{"compound": "chalcopyrite ZGP", "method": "PBE", "cell parameter a [Å]": 5.496, "c [Å]": 10.83, "mass density [g/cm³]": 4.059, "average distance from each atom to its closest neighbor [Å]": 2.363, "average distance from Ge to its 4 nearest neighbors [Å]": 2.357, "expt.": "a = 5.465, c = 10.771 Å (chalcopyrite, 298 K), density 4.17 g/cm³ (chalcopyrite)"}
{"compound": "Au3Ag", "space_group": "C2/m", "method": "PBEsol", "cell parameter a [Å]": 9.534, "cell parameter along the b axis [Å]": 2.877, "c [Å]": 5.000, "mass density [g/cm³]": 17.17, "average distance from each atom to its closest neighbor [Å]": 2.870, "lattice angle β of the conventional cell [degrees]": 99.72}